First-principles data

L10 VIr (P4/mmm), +1.8% shear strain between [110] and [001]
functional: DFT-r2SCAN
calculated band gap: 0.0 eV

K2CdSiTe4 (I-42m), +3.6% shear strain between [110] and [001]
functional: DFT-HSE06
calculated smallest direct gap: 1.881 eV

Ag₂LiNaSe₄Zn₂ (C222)
functional: DFT-HSE06
formation energy: -0.7 eV/atom

Cs₃RbS₂ (P4̄m2), 0.5 GPa
functional: DFT-r2SCAN
calculated band gap: 2.3 eV

cubic perovskite BaMoO₃ (Pm3̄m), +1% strain applied along the [001] axis
functional: DFT-r2SCAN
density: 7.070 g/cm³
mean distance to the nearest neighbour: 2.184 Å
shortest distance from Ba to its first shell of neighbours: 2.846 Å
longest distance from Ba to its first shell of neighbours: 2.865 Å
mean transverse strain: -0.353 %
measured: unstrained BaMoO3 (perovskite type, Pm-3m): density 7.079 g/cm³ (X-ray cell volume)

Ba₆Cd₂In₃Na (Immm), +2% equibiaxial strain in (010)
functional: DFT-PBEsol
calculated band gap: 0.0 eV

ZnO (P42/mnm)
functional: r2SCAN+D3(BJ)-ATM
remark: doubtful
static dielectric constant: 9
measured: ZnO (wurtzite, P63mc): static permittivity 9

GeTiV (P4/nmm)
functional: HSE12s+SOC
density of states within about 0.4 eV of the Fermi level: 0.427 states/eV per atom

Ca₂Se₃Sn (P3̄m1)
functional: DFT-r2SCAN
volume: 27 Å³/atom

bismuthinite (Bi₂S₃), sheared by +2.4% between the [010] and [100] axes
functional: DFT (LDA)
calculated smallest direct gap: 1.322 eV
measured: Bi2S3 (Pnma): smallest direct gap 1.7 eV (electrodeposited film)

2H-TaS2 (P63/mmc), +3% biaxial strain in the (0001) plane, other dimensions held
functional: rev-vdW-DF2
lowest optical phonon at the zone centre (negative if imaginary): 24.71 cm⁻¹

CoNiPt₂ (P2/m), -1.2% equibiaxial strain in (001)
functional: DFT-r2SCAN
lattice constant a: 4.476 Å
lattice constant b: 2.676 Å
lattice constant c: 4.698 Å
density: 15.92 g/cm³
mean distance to the nearest neighbour: 2.607 Å
shortest distance from Pt to its first shell of neighbours: 2.607 Å

Ge₅Sn₃ (I4̄2m)
functional: PET-OMat-S (machine-learned potential)
formation energy: 0.2 eV/atom

MgO, +2.4% equibiaxial strain in (110)
functional: DFT (LDA)
energy relative to the unstrained cell: 12.25 meV/atom
mean in-plane stress, positive in tension: 9.143 GPa

Mn₆N (P3̄1m)
functional: TM
volume: 10 Å³/atom

AlGa₄N₆Y (P3m1)
functional: r2SCAN+D3(BJ)
remark: without LO-TO splitting
highest zone-center phonon: 789 cm-1